the reaction HCOOH* → HCO* + OH* on Ru(10-15) precovered with 1.8 acac per nm², 1.69 nm² cell, acac: acetylacetonate by rev-vdW-DF2 (remark: this method missed its lab check on clean surfaces' barriers; the clean surface's value is doubtful; the clean surface's cell may differ in width) -> ΔEa,app (covered − clean), with gas-phase reference states -0.25 eV